GGA-PBE predicts that delta-MoN in P63mc, no. 186 has an a-axis lattice constant of 5.753 Å, a c lattice constant of 5.661 Å, a mass density of 9.002 g/cm³, an average nearest-neighbor distance of 2.148 Å, a shortest bond length from N to its first coordination sphere of 2.132 Å and a distance from nitrogen to the furthest atom in its first coordination sphere of 2.229 Å. Experiment gives MoN (P63mc) a = 5.725, c = 5.608 Å (hexagonal, superstructure cell with doubled axes). Experiment gives MoN (hexagonal) a density of 9.18 g/cm³ (theoretical density).
rev-vdW-DF2 gives Ge2As2Te5 in P-3m1, no. 164 (ε_[11-20] = +1.5%, uniaxial) an a-axis lattice constant of 4.157 Å, a c lattice constant of 16.57 Å, a mass density of 6.198 g/cm³, an average nearest-neighbor distance of 2.914 Å, a shortest bond length from Ge to its first coordination sphere of 2.957 Å and a distance from germanium to the furthest atom in its first coordination sphere of 2.993 Å. In experiments on unstrained Ge2As2Te5 (trigonal, P-3m1), a = 4.084, c = 17.01 Å and the density is 6.3 g/cm³ (X-ray density).
GGA-PBEsol predicts that CrTiCN in Cm (+2% biaxial strain in the (001) plane) has an a-axis lattice constant of 5.163 Å, a b-axis length of 3.050 Å, a c lattice constant of 5.005 Å, a mass density of 5.666 g/cm³, an average nearest-neighbor distance of 2.074 Å and a shortest bond length from Cr to its first coordination sphere of 2.047 Å.
GGA-PBEsol predicts that NiAl2 in I4/mmm has an a-axis lattice constant of 3.145 Å, a c lattice constant of 7.972 Å, a mass density of 4.745 g/cm³, an average nearest-neighbor distance of 2.527 Å, a shortest bond length from Al to its first coordination sphere of 2.514 Å and a distance from aluminum to the furthest atom in its first coordination sphere of 2.729 Å.
r²SCAN predicts that TaNbAsP in Cm, no. 8 (ε_[010] = +1.2%, uniaxial) has an a-axis lattice constant of 12.03 Å, a b-axis length of 3.433 Å, a c lattice constant of 10.11 Å, a mass density of 9.443 g/cm³, an average nearest-neighbor distance of 2.559 Å and a shortest bond length from P to its first coordination sphere of 2.518 Å.
GGA-PBEsol predicts that Ga4Al2PAs5 in Cm, no. 8 (under biaxial strain of -1.5% in the (100) plane) has an a-axis lattice constant of 20.78 Å, a b-axis length of 3.927 Å, a c lattice constant of 6.790 Å, a mass density of 4.682 g/cm³, an average nearest-neighbor distance of 2.404 Å and a shortest bond length from Al to its first coordination sphere of 2.364 Å.
GGA-PBE predicts that lanthanum chromium nickel germanide (La11CrNi3Ge6) in Cm, no. 8 has an a-axis lattice constant of 18.63 Å, a b-axis length of 4.403 Å, a c lattice constant of 14.21 Å and an angle between the a and c axes of the conventional cell of 106.0 degrees.
LDA gives Ag2Cu3AuSn2 in Pm an a-axis lattice constant of 4.951 Å, a b-axis length of 4.458 Å, a c lattice constant of 5.670 Å, a mass density of 11.16 g/cm³, an average nearest-neighbor distance of 2.720 Å and an angle between the a and c axes of the conventional cell of 90.49 degrees.
GGA-PBE gives Mg2Zn2TeSe3 in Fmm2, no. 42 (under biaxial strain of -1.5% in the (001) plane) an a-axis lattice constant of 8.308 Å, a b-axis length of 8.347 Å, a c lattice constant of 12.21 Å, a mass density of 4.266 g/cm³, an average nearest-neighbor distance of 2.539 Å and a shortest bond length from Zn to its first coordination sphere of 2.489 Å.
GGA-PBEsol gives zinc nickel oxide (ZnNi2O4) in Imma, no. 74 (ε_[100] = -0.75%, uniaxial) an a-axis lattice constant of 5.673 Å, a b-axis length of 5.699 Å, a c lattice constant of 8.392 Å, a mass density of 6.040 g/cm³, an average nearest-neighbor distance of 1.919 Å and a shortest bond length from O to its first coordination sphere of 1.912 Å.
GGA-PBEsol predicts that GeSiO4 in P21/c (-1.5% uniaxial strain along [001]) has an a-axis lattice constant of 5.096 Å, a b-axis length of 4.352 Å, a c lattice constant of 5.041 Å, a mass density of 5.327 g/cm³, an average nearest-neighbor distance of 1.786 Å and a shortest bond length from Si to its first coordination sphere of 1.764 Å.
GGA-PBEsol gives CuAu-ordered Ga2AsP an a-axis lattice constant of 3.923 Å, a c lattice constant of 5.545 Å, a mass density of 4.775 g/cm³, an average nearest-neighbor distance of 2.388 Å, a shortest bond length from As to its first coordination sphere of 2.431 Å and a distance from arsenic to the furthest atom in its first coordination sphere of 2.431 Å.
GGA-PBEsol predicts that Ni2GeSi in P21 (-0.8% biaxial strain in the (001) plane) has an a-axis lattice constant of 4.550 Å, a b-axis length of 4.489 Å, a c lattice constant of 4.657 Å, a mass density of 7.619 g/cm³, an average nearest-neighbor distance of 2.355 Å and a shortest bond length from Ni to its first coordination sphere of 2.329 Å.
GGA-PBEsol gives magnesium cadmium zinc telluride (MgCd3Zn2Te6) in P3m1, no. 156 (under biaxial strain of +2% in the (0001) plane) an a-axis lattice constant of 4.562 Å, a c lattice constant of 21.85 Å, a mass density of 5.304 g/cm³, an average nearest-neighbor distance of 2.744 Å, a shortest bond length from Cd to its first coordination sphere of 2.805 Å and a distance from cadmium to the furthest atom in its first coordination sphere of 2.811 Å.
GGA-PBEsol gives HfNi6Ge3Si3 in P-6m2, no. 187 an a-axis lattice constant of 4.966 Å, a c lattice constant of 7.658 Å, a mass density of 8.454 g/cm³, an average nearest-neighbor distance of 2.402 Å, a shortest bond length from Si to its first coordination sphere of 2.365 Å and a distance from silicon to the furthest atom in its first coordination sphere of 2.618 Å.
GGA-PBEsol predicts that SiSn in Imm2, no. 44 (ε_[100] = +1%, uniaxial) has an a-axis lattice constant of 4.261 Å, a b-axis length of 4.247 Å, a c lattice constant of 29.84 Å, a mass density of 4.514 g/cm³, an average nearest-neighbor distance of 2.567 Å and a shortest bond length from Si to its first coordination sphere of 2.455 Å.
GGA-PBEsol gives SrPbGe2O6 in P4/mmm, no. 123 (ε_[001] = +0.75%, uniaxial) an a-axis lattice constant of 5.390 Å, a c lattice constant of 3.853 Å, a mass density of 7.952 g/cm³, an average nearest-neighbor distance of 2.067 Å, a shortest bond length from Sr to its first coordination sphere of 2.689 Å and a distance from strontium to the furthest atom in its first coordination sphere of 2.695 Å.
GGA-PBEsol predicts that Mn2SeTe in P-6m2, no. 187 has an a-axis lattice constant of 3.804 Å, a c lattice constant of 6.218 Å, a mass density of 6.744 g/cm³, an average nearest-neighbor distance of 2.656 Å, a shortest bond length from Mn to its first coordination sphere of 2.620 Å and a distance from manganese to the furthest atom in its first coordination sphere of 2.859 Å.
GGA-PBEsol predicts that β-InGaO3 (under biaxial strain of +3% in the (001) plane) has an a-axis lattice constant of 13.39 Å, a b-axis length of 3.330 Å, a c lattice constant of 5.920 Å, a mass density of 5.993 g/cm³, an average nearest-neighbor distance of 1.915 Å and a shortest bond length from O to its first coordination sphere of 1.833 Å.
GGA-PBE gives TbMnGe2 in Immm an a-axis lattice constant of 4.379 Å, a b-axis length of 8.862 Å and a c lattice constant of 15.69 Å.
PBE+U gives Mn2SnO4 in Imma an a-axis lattice constant of 6.306 Å, a b-axis length of 6.410 Å and a c lattice constant of 9.082 Å.
GGA-PBE gives Hf2SnSiO8 in I-4m2, no. 119 (under biaxial strain of -3% in the (001) plane) an a-axis lattice constant of 6.545 Å, a c lattice constant of 6.555 Å, a mass density of 7.473 g/cm³, an average nearest-neighbor distance of 1.833 Å, a shortest bond length from Si to its first coordination sphere of 1.653 Å and a distance from silicon to the furthest atom in its first coordination sphere of 1.653 Å.
LDA gives intermetallic MnFe2Al in R-3m, no. 166 (under biaxial strain of +2% in the (11-20) plane) an a-axis lattice constant of 3.972 Å, a c lattice constant of 9.766 Å, a mass density of 7.347 g/cm³, an average nearest-neighbor distance of 2.398 Å, a shortest bond length from Fe to its first coordination sphere of 2.396 Å and a distance from iron to the furthest atom in its first coordination sphere of 2.454 Å.
LDA gives potassium rubidium tin oxide (KRbSn2O3) in R-3m, no. 166 an a-axis lattice constant of 5.948 Å, a c lattice constant of 14.27 Å, a mass density of 4.673 g/cm³ and an average nearest-neighbor distance of 2.293 Å.